Compound; Space group; Functional; Electronic specific heat coefficient γ [mJ/(mol K²)]
trigonal Au1 Pd1 Sb2; P-3m1, trigonal; PBEsol with the coupling to phonons; 5.58